DFT results

Crystal, Space group, System, Functional, Remark, Result
SmTe6Tl9, "I4/m, No. 87", (310)-oriented surface, r2SCAN+rVV10, perhaps lowered by a distortion, surface formation energy 0.4 J m⁻²
Ge3Sc5, "P6_3/mcm, No. 193", (10-10)-oriented surface, r2SCAN+rVV10, -, surface formation energy 1.8 J m⁻²
C2TaTi2, "C2/c, No. 15", -, r²SCAN, -, V/N 12 Å³ per atom
Ca2O3Sr, "P-3m1, No. 164", -, r²SCAN, -, density 4.02 g/cm^3; decomposition energy (negative if stable) 25 meV/atom; E_coh per atom 5.53 eV atom⁻¹
Ca5Cu2N4, "P4/ncc, No. 130", -, HSE06, -, theoretical E_gap 1.2 eV
Cs4Se9Sn3Sr, "R3, No. 146", -, r²SCAN, -, magnetic moment per atom 0.0 μ_B/atom
Fe5Ni4, I4/mmm, (301) surface, r²SCAN, -, vacuum work function 4.9 eV
CrCd4In7Sn4As16, I-4, (105) surface, r²SCAN, -, surface formation energy 0.7 J m⁻²